## gas-phase dissociation Ir(acac)(C2H4)⁺ → Ir(C2H4) + acac⁺ (rearranged), acac: acetylacetonato
ωB97M-V//ωB97X-D3(BJ) results
remark: not checked against measurements
reaction energy for dissociation at 0 K: 5.16 eV

## an isolated pair of neutral Cs and Au atoms, lowest electronic state found, spin-unrestricted
scalar-relativistic r2SCAN results
net number of unpaired spins at a separation of 0.9 Å: 0.00
net number of unpaired spins at a separation of 1 Å: 0.00
net number of unpaired spins at a separation of 1.1 Å: 0.00
net number of unpaired spins at a separation of 1.2 Å: 0.00
net number of unpaired spins at a separation of 1.3 Å: 0.00
net number of unpaired spins at a separation of 1.4 Å: 0.00

## monoclinic ZrO2 [P2_1/c], complex formed by a N substitutional on O and a Cl substitutional on O, charge +3, at a 3-fold site of O, C1 symmetry, atom: the defect's N, with 1 O and 2 Zr as neighbours
DFT (r2SCAN) results
highest local vibrational mode (LVM) frequency with only this atom allowed to move: 786 cm-1
second-highest vibrational wavenumber from the single-atom partial Hessian (all other atoms frozen): 553 cm-1
single-atom vibrational frequency in the softest direction with all other atoms frozen: 334 cm-1

## amorphous SiO2 surface bearing 4.1 OH groups per nm², reaction OH* + MeSH → SMe* + H2O (MeSH = methanethiol), 1.45 nm² cell, gas at 10 Pa
transition-state theory on r2SCAN+rVV10 results
remark: not checked against measurements; one patch of a glass that a learned potential made; the reference surface relaxed to a lower form; the slab has a lower form
Arrhenius desorption energy E_des of the gaseous product, T = 250 °C: 0.33 eV
log10(A_des / s⁻¹) for the gaseous product at 250 °C: 15.1
log10 k in s⁻¹ for the product desorption step at 250 °C: 11.9

## Si(100)-(2×1), with one NH2 and one H on each dimer, and every NH2 on the same side of the row, etch step (*Si)2(*SiH)Si(NH2) + H2O(g) + H2O(g) → (*Si)2(*SiH)Si(OH) + H2O(g) + NH3(g) (H2O replacing NH2, with a second H2O as the proton's relay), 1.18 nm² cell
transition-state theory on r2SCAN+rVV10 results
remark: this method missed its lab check on barriers
log10 of the forward rate constant (s⁻¹) at 25 °C, starting from the adsorbed reactant: -2.7
log10 of the forward rate constant (s⁻¹) at 250 °C, starting from the adsorbed reactant: 2.8
log10 of the forward rate constant (s⁻¹) at 600 °C, starting from the adsorbed reactant: 5.6

## a-InGaZnO4 (cooling rate 3 K/ps), O atom (bonded to 2 In, 1 Ga and 1 Zn; 3.14 Å from the defect) at an O vacancy (charge +2; the missing O was bonded to 3 In; nearest metals In at 1.9 Å, In at 2.3 Å, In at 2.3 Å, Ga at 3.0 Å and Ga at 3.5 Å)
DFT (r2SCAN) results
remark: such values missed their lab check; a learned potential made the glass
¹⁷O quadrupolar coupling constant C_Q: 2.07 MHz
EFG asymmetry parameter η: 0.11

## amorphous Al2O3 surface bearing 7.2 OH groups per nm², reaction OH* + Si(nBu)(OH)3 → C4H11O3Si* + H2O (Si(nBu)(OH)3 = butyltrihydroxysilane), 1.11 nm² cell
HSE06-D3(BJ)//r2SCAN+rVV10 results
remark: r2SCAN+rVV10 missed its lab check on barriers; one patch of a glass that a learned potential made; the slab has a lower form
barrier height measured from the adsorbed state: 0.56 eV
ETS − E(separated reactants): -1.49 eV

## otherwise H-saturated Ge(110), reaction Si2H5* → SiH* + SiH4(g) (elimination from an adsorbed fragment; the group's SiH3 leaves with one of its own H atoms) at two bonded surface atoms (Ge-Si2H5 and Ge-H), 1.36 nm² cell
transition-state theory on ωB97M-V//r2SCAN+rVV10 results
remark: not checked against measurements; the products lie above the transition state
log₁₀ of the first-order rate constant for barrier crossing at 300 °C, in s⁻¹: -2.8
log₁₀ of the first-order rate constant for barrier crossing at 400 °C, in s⁻¹: -0.4
log₁₀ of the first-order rate constant for barrier crossing at 500 °C, in s⁻¹: 1.3

## interstitial hydrogen near the interfaces of Si3N4 with the two polar faces of GaN, 1.8 Å into the amorphous Si3N4 from interface 2, the N face, (000-1), of GaN against Si3N4, bonded to 1 N at charge +1, bonded to 1 Si at charge -1
DFT (r2SCAN) results
remark: one site in one model; one charge is only metastable; its depth differs with its charge; the same calculation in HSE06 missed its lab check
ε(+1/-1) − E_VBM, GaN: 2.75 eV

## the reaction BHBr* → BH* + Br* on Mo(321)
rev-vdW-DF2 results
remark: this method missed its lab check
Ea from the adsorbed reactant: 0.10 eV

## TiN-capped fcc Al(111) with a thin, melt-quenched cap, layer of 43 atoms per nm², mean of 2 samples, 111 Å² surface cell
LAK + Boltzmann transport results
remark: the same calculation in r2SCAN missed its lab check; a learned potential made the layer; so thin a layer can crystallize, which makes the result depend on the cell
diffuse scattering fraction 1 - p (0 for specular scattering): 0.938
thickness-normalized surface resistivity contribution, Δρ·t per surface, thick film: 9.06 μΩ cm nm

## O vacancy near the monoclinic-HfO2(001)/amorphous-SiO2 interface, 5.9 Å into the monoclinic HfO2 from interface 1, total charge +2, reaction: H in the O vacancy + H on a nearby anion → the vacancy + H2
r2SCAN + transition-state theory with a kT/h prefactor results
remark: one path at one site in one model; the reactants have a lower arrangement; not checked against measurements
log10 of the zero-point-energy-corrected forward reaction frequency in Hz (s⁻¹) at 125 °C: 3.6
log10 of the zero-point-energy-corrected forward reaction frequency in Hz (s⁻¹) at 400 °C: 7.6

## ring-opening step cyclo[C(O)CCHCHCHCCH2CH2]* -> CCHCHCHCCH2CH2CO* on the Rh(211) surface
rev-vdW-DF2 results
remark: this method missed its lab check
Ea from the adsorbed reactant: 0.97 eV

## Ru (0001), bare, reaction SiMe2(C2H4CF3)(NMe2) → C7H15F3NSi* + H* (by C-H scission; SiMe2(C2H4CF3)(NMe2) = (dimethylamino)dimethyl(3,3,3-trifluoropropyl)silane), 1.01 nm² cell
optB88-vdW//r2SCAN+rVV10 results
remark: not checked against measurements
adsorbed-product state energy with respect to the isolated reactants (with annealing of the surface): -1.90 eV

## SiCl2I bound to the Si-terminated (210) face of TiSi (unit cell with b < c < a)
rev-vdW-DF2 results
remark: some starts fell apart, so it may be short-lived
Bader charge on the adsorbate (net): -0.73 e
work-function difference between the surface with and without the adsorbate, one adsorbate per 0.97 nm²: 0.46 eV
largest harmonic frequency of the adsorbed species: 481 cm-1

## clean β-Si3N4(0001) surface, band of the twist of CH2 bonded to C and N (the lower in wavenumber of 2 such; one mode per cell) at the reacting site after the step Hf(NEtMe)4 → Hf(NEtMe)3* + NEtMe*, 1.5 nm² cell
DFT-PBEsol results
remark: not checked against measurements; the product may have lower forms
IIR per cell (E ⊥ surface): 0.6 km/mol

## the aqueous oxidation of the Si-H bond of Si(GeH3)2(SiH3)-H (a cluster model of SiGe) by HO2⁻, 3 further explicit waters, etchant at 1 mol/L, multistep oxidation
ωB97M-V/SMD//B3LYP-D4 results
remark: this method missed its lab check; probably too high, as this functional overestimates saddles with a long O-O bond
Gibbs free energy of TS2 (H–O bond formation, Si–H and O–O bond cleavage) relative to the separated reactants at 25 °C: 96.0 kJ/mol

## the gas-phase dissociative ionization e⁻ + MoCp(NO) → MoCp + NO⁺ + 2 e⁻
ωB97M-V//ωB97X-D3(BJ) results
remark: not checked against measurements; a ground state's spin is unsure; spin-contaminated
reaction threshold energy from thermochemistry at 0 K: 12.47 eV

## the I2 stacking fault on (0001) in a random wurtzite Ga0.5In0.5N alloy, without segregation
DFT (r2SCAN) results
expansion normal to the fault plane: 0.026 Å

## chlorinated monoclinic HfO2(-111), with 9.2 Cl per nm², reaction Hf(acac)3* + Cl* + Hacac(g) → Hf(acac)4* + HCl(g) at a top Hf atom (originally bonded to 4 O and 3 Cl), 1.31 nm² cell
RPBE//r2SCAN+rVV10 results
remark: not checked against measurements; a state may be metastable; crowded by its periodic images; includes the strain of a crowded layer; may include a rearrangement of the surface
energy of reaction for ligand uptake: 0.60 eV

## fluorine-terminated rutile SnO2(110) (terminal F: 4.7 nm⁻², bridging F: 4.7 nm⁻²) after O → 2 F substitution at 0.8 sites/nm², reaction O(surface) + 2 HF(g) → 2 F(surface) + H2O(g), 1.29 nm² cell
HSE06//r2SCAN+rVV10 results
remark: not checked against measurements; a rebuilt layer, which a real surface needn't reach; sensitive to the slab's thickness
avg. reaction energy, zero to current coverage: 0.19 eV

## formation of SiBr2I* and an adsorbed bromine atom from SiBr3I* on silicon-terminated C49-type TiSi2(021) (Miller indices for a < c < b)
harmonic transition-state theory on optB88-vdW//rev-vdW-DF2 results
remark: the same calculation in rev-vdW-DF2 missed its lab check on barriers; the surface itself rearranges; a bond is so stretched that an adsorbate may be little more than its pieces
log10 kb (s⁻¹ per site, unit coverages) at 300 °C: -1.2

## substitutional Cl at the Si site 5.1 Å below the Si/Ti-terminated Ti5Si3(0001) surface
rev-vdW-DF2 results
remark: this method missed its lab check on pure metals
Cl-for-Si substitutional energy with μ(Cl) = E(HCl, gas) − ½E(H2, gas) and μ(Si) = E(solid Si) per atom: 1.99 eV

## reaction [VOCl2(OH)(H2O)2] ⇌ [VO2Cl2]⁻ + 2 H2O + H⁺ in aqueous solution
DLPNO-CCSD(T)/CBS//B3LYP-D4 plus ωB97M-V/SMD solvation with no outer waters and a literature proton hydration energy results
remark: the same calculation in ωB97M-V/SMD missed its lab check; the method's mean absolute error on like measurements is 4.4 log units; a large T1 diagnostic
dissociation constant (pKa, 25 °C): -10.8

## gas-phase reaction [InH2(NEtMe)]2 → 2 InH2(NEtMe)
ωB97M-V//PBE0-D3(BJ) results
remark: not checked against measurements
enthalpy of dissociation at 298 K: 202.8 kJ/mol
ΔGr at 298 K and 1 bar: 143 kJ/mol
ΔGr at 500 K and 1 bar: 101 kJ/mol
ΔGr at 700 K and 1 bar: 59 kJ/mol

## gas-phase dissociation HfCp2(OMe)2 → HfCp2(OMe) + OCH3
ωB97M-V//ωB97X-D3(BJ) results
remark: not checked against measurements
D_0: 4.31 eV

## amorphous 1:1:2 indium-gallium-zinc oxide, Ga atom (bonded to 4 O; 3.13 Å from the defect) at interstitial H (charge -1; as H on metal; nearest metals Zn at 1.7 Å, In at 1.9 Å, Zn at 2.3 Å, Zn at 2.9 Å and Ga at 3.1 Å)
DFT (r2SCAN) results
remark: not checked against measurements; a learned potential made the glass; usually not the lowest form at this charge; includes a lasting rearrangement of the glass; without the cell's charged background, about 0.2 eV higher per unit of positive charge; with the core hole its sign may differ
initial-state Ga 1s core-level binding energy shift relative to the Ga average in the defect-free film: 0.23 eV
Ga 1s binding energy shift in the initial-state approximation, relative to the same atom without the defect: -0.08 eV

## vacancy-compensated Hf-doped Al0.75Sc0.25N in the layered hexagonal phase, kept flat, with 18.8% Hf and 6.25% vacancies per cation site, stress-free, one quasi-random Al24Sc12Hf9N48 cell
r2SCAN+rVV10 results
remark: not checked against measurements
unit-cell parameter a: 3.485 Å
lattice constant c: 4.385 Å

## initially bare wurtzite ZnO(10-10), after adsorbing 1.5 H per nm², 1.34 nm² cell
r2SCAN+rVV10 results
initial-state mean Bader charge of the surface zinc atoms that go on to bond 1 added H: 1.24 e
Q_Bader (mean, after modification) of surface Zn bonded to 1 added H: 1.03 e
dbb(Zn–O), mean over intact back bonds, before modification, surface Zn bonded to 1 added H: 1.888 Å
mean Zn–O back-bond length after modification, intact back bonds of surface Zn bonded to 1 added H: 2.068 Å

## amorphous TiO2 surface bearing 4.1 OH groups per nm², MoCl5 adsorbed on a full inhibitor layer of ethanol (bound by EtOH + OH* → C2H5O* + H2O; 4.1 per nm²), less one molecule per cell,, 1.46 nm² cell
r2SCAN+rVV10 results
remark: one patch of a glass that a learned potential made
shortest Cl–Ti distance between the molecule and the surface (Cl in the molecule, Ti in the surface): 2.58 Å
d_min(Mo_molecule–O_inhibitor): 2.03 Å
Δz of the precursor's Mo from the undisturbed layer's top heavy atom, positive above it: 0.5 Å
q_Bader of the adsorbed molecule: -0.21 e

## sphalerite-type ZnO with Cd occupying 25% of the cation sublattice, stress-free, one quasi-random Zn36Cd12O48 cell
DFT-PBEsol results
remark: not checked against measurements
ΔE vs. wurtzite (B4): 18.1 meV per formula unit

## gas-phase reaction AsMe → As + Me
a collision-limit estimate on ωB97M(2)//PBE0-D3(BJ) results
remark: not checked against measurements
upper-limit estimate of log10(k∞ / s⁻¹) at T = 200 °C: -10.1
upper-limit estimate of log10(k∞ / s⁻¹) at T = 300 °C: -5.5
upper-limit estimate of log10(k∞ / s⁻¹) at T = 400 °C: -2.3